## Hf8C2O [C2/m]
r2SCAN results
product of λ and the phonons' mean square energy in r2SCAN: 224 meV²
logarithmic mean energy of the phonons that couple in r2SCAN: 14.1 meV